Simulation summary

Compound	Space group	Method	Density ρ [g/cc]	Crystal binding energy relative to isolated atoms [eV per atom]	Total DOS at the Fermi energy [per eV per atom]
ZrVSb	P4/nmm	r2SCAN+rVV10	7.62	5.12	0.67